Cl_Si defect 4.4 Å beneath the Co/Si-terminated (100) surface of CoSi / rev-vdW-DF2 (remark: run without spin, though it may be magnetic) / height of Cl above the clean surface's top atoms -4.45 Å / displacement of Cl from the lattice site 0.21 Å / distance from Cl to the nearest Co 2.19 Å / Bader charge of Cl -0.51 e / largest displacement of a host atom 0.16 Å